Calculated properties

* XeF2 adsorbed on bare In0.5Ga0.5As(110), coverage 0.69 per nm², intact: r2SCAN+rVV10 (remark: the alloy is an ordered stand-in; at best metastable, as a reacted form is lower in r2SCAN+rVV10) min. d(F–In), adsorbate F to surface In 2.30 Å, largest-magnitude change in Xe-F bond length on adsorption (signed) 0.110 Å